1. MgCdO2 (space group R3m, rhombohedral), at p = 2 GPa: LDA lowest optical phonon at the zone centre (negative if imaginary) 79.66 cm⁻¹
2. Ag4Ti2S2Te3Se (space group P1, triclinic): PET-OMat-S (machine-learned potential) lowest optical phonon at the zone centre (negative if imaginary) 23.50 cm⁻¹